DFT results

PbZnTe2 [No. 156], free-standing 2D crystal, 2L by GGA-PBEsol => electron band mass 0.08 m₀
Al4Se3SCl4 [No. 156] by r²SCAN+D3(BJ) => electron band mass 0.36 m₀
Mo2SSe2Te [No. 12] by MGGAC => electron band mass 0.74 m₀
SrCa3Ge2 [Pmc21] by r²SCAN+D3(BJ)-ATM => electron band mass 0.25 m₀